{"compound": "Bi3Te2S", "space_group": "P-3m1, No. 164", "method": "r2SCAN+rVV10", "elastic shear modulus [GPa]": 18.5, "Young's modulus of elasticity [GPa]": 46.6, "Poisson's ratio": 0.26, "crystallographic density D_x [g/cm^3]": 7.80, "B [GPa]": 29.4, "universal anisotropic index": 2.0, "measured": "density = 8.13 g/cm³ (sulphotsumoite, calculated from cell, X-ray)"}